Task: estimate the DFT (LDA) result for a neutral oxygen vacancy (V$_{O}$) (site 4 of 4) in MgZn$_3$O$_4$ (No. 156) (vs. pure elements, 32 atoms/cell).
Answer: defect formation enthalpy ΔH$_f$ 4.45 eV

Q: What does DFT-PBEsol give for Cu3Au-type VPt$_3$?
A: The density of states within about 0.2 eV of the Fermi energy is 1.129 states/eV per atom, the spin polarization near E$_F$ is 75.10 % and the maximum local spin moment is 1.425 μB.
Measurements on VPt3 (phase not stated) find an ordered moment of 1 μB (for V, 1.7 K, atomically ordered).

Task: estimate the DFT-PBE result for the (010) HfZr$_2$TiN$_2$ surface (No. 38) (11.5 Å thick film).
Answer: surface energy σ 2.19 J m-2

Task: estimate the PET-MAD-S 1.6+D3(BJ) (machine-learned potential) result for the (11-20) Zn$_2$STe surface (No. 160) (8.2 Å thick film).
Answer: surface energy σ 0.43 J m-2

Q: What does PBE+D3(BJ) give for an isolated sheet of InGaSe$_2$ (No. 8) (1L nanosheet)?
A: The calculated minimum direct band gap is 1.832 eV.

Q: What does hybrid DFT (HSE06) give for SnBiSbSe$_4$ (No. 160)?
A: The calculated energy band gap is 0.41 eV.

Q: What does DFT (LDA) give for PtPdNi$_2$Si$_4$ (No. 6)?
A: The calculated energy band gap is 0.00 eV.

Task: estimate the HSE06@PBE result for a sheet of MoSe2 (under -1% of biaxial strain in its plane).
Answer: calculated largest E$_g$ near the Fermi energy 2.061 eV and calculated E$_{LUMO}$ − E$_{HOMO}$ 2.061 eV

Task: estimate the DFT-PBEsol result for Sn$_2$GePb (No. 156).
Answer: density of states within about 0.4 eV of the Fermi energy 0.206 states/eV per atom

Q: What does DFT (LDA) give for the (001) Li$_2$MnCoAs$_2$ surface (No. 115) (18.7 Å thick film) (remark: doubtful)?
A: The electron work function is 3.16 eV.

Task: estimate the DFT (LDA) result for the (10-10) AuCoAs$_2$ surface (No. 164) (13.3 Å thick film).
Answer: electron work function 4.97 eV

Task: estimate the SevenNet-l3i5 (machine-learned potential) result for CoCuAl (No. 216).
Answer: G$_{VRH}$ 17.42 GPa, E$_{Hill}$ 50.14 GPa, elastic modulus C$_{11}$ 146.4 GPa, elastic modulus C$_{12}$ 132.4 GPa, elastic modulus C$_{44}$ 31.54 GPa and Hill-averaged Poisson ratio 0.439

Q: What does rev-vdW-DF2 give for YInN$_2$ (No. 123)?
A: The density of states within about 0.4 eV of the Fermi energy is 0.058 states/eV per atom.

Task: estimate the DFT-PBE result for a neutral oxygen vacancy (V$_{O}$) (next to 2 Zr) in HfZrO$_4$ (No. 115) (vs. pure elements, 24 atoms/cell).
Answer: defect formation enthalpy ΔH$_f$ 5.86 eV

Q: What does DFT-PBE give for Ta substituting for Sn in ZnSnO3 (R3c) (1 in 8) (remark: doubtful)?
A: The substitution energy is -3.46 eV.

Task: estimate the DFT-PBEsol result for RuCo$_5$ (No. 12) (remark: doubtful).
Answer: net magnetic moment μ 1.29 μ_B/atom